Crystal & Case & Functional & Remark & Result \\
\hline
interstitial N atom near the interface of a Si₄O₅N₂ layer on Si(001) & 1.5 Å on the Si side of interface 2, coordinated by 3 Si at charge +1 and by 2 Si at charge -1 & HSE & one site in one model; includes a wider rearrangement of the stack; its rebonding leaves an atom further out short of a bond; this method missed its lab check; includes rebonding & ε_vert(-1→0) − EV(Si) 0.14 eV; E_relax after vertical transition (-1 → 0) 0.75 eV; ΔQ = (Σ mi ΔR_i²)^½ between charge states 0 and -1 12.1 amu^½ Å \\
interstitial O near the interfaces of the ZrO₂/SiO₂/Si(001) structure & in a-SiO₂ at a distance of 0.9 Å from interface 1, where the upper Si(001) surface meets SiO₂, attached to 2 Si when q = +1 and 2 Si when q = -2 & HSE & one site in one model; a metastable level; its rebonding leaves an atom further out short of a bond; the defect moves or rebonds away from this site; not converged with the cell's size; this method missed its lab check & ε_vert(+1→0) − EV(Si) 0.24 eV; E_relax after vertical transition (+1 → 0) 0.19 eV; ΔQ = (Σ mi ΔR_i²)^½ between charge states +1 and 0 2.6 amu^½ Å \\
near-interfacial V_Si center in a HfO₂-on-Si(001) stack & 8.5 Å into the Si from interface 2, the lower (001) face of Si against HfO2, at a site bonded to 4 Si & HSE & one site in one model; one charge is only metastable; a nearby site is lower; a lower state of another sort isn't counted; this method missed its lab check & ε_vert(+2→+1) − EV(Si) -0.01 eV; E_relax after vertical transition (+2 → +1) 0.22 eV; ε_vert(+1→+2) − EV(Si) -0.41 eV; E_relax after vertical transition (+1 → +2) 0.19 eV; ΔQ = (Σ mi ΔR_i²)^½ between charge states +2 and +1 4.6 amu^½ Å \\
interstitial H atom near the interface of an Al₂O₃ layer on Si(001) & 0.1 Å into the Si from interface 1, the upper (001) face of Si against Al2O3, bonded to 1 O at charge +1, bonded to 1 Si at charge -1 & HSE & one site in one model; this method missed its lab check; includes rebonding & ε_vert(0→-1) − EV(Si) 1.35 eV; E_relax after vertical transition (0 → -1) 0.71 eV; ΔQ = (Σ mi ΔR_i²)^½ between charge states 0 and -1 7.1 amu^½ Å \\
interstitial H atom near the interface of a SiO₂ layer on Si(001) & 1.2 Å on the Si side of interface 1, coordinated by 2 Si at charge +1 and by 1 Si at charge -1 & HSE & one site in one model; a metastable level; this method missed its lab check; includes rebonding & ε_vert(+1→0) − EV(Si) 1.18 eV; E_relax after vertical transition (+1 → 0) 0.40 eV; ε_vert(0→+1) − EV(Si) 0.13 eV; E_relax after vertical transition (0 → +1) 0.65 eV; ΔQ = (Σ mi ΔR_i²)^½ between charge states +1 and 0 4.6 amu^½ Å \\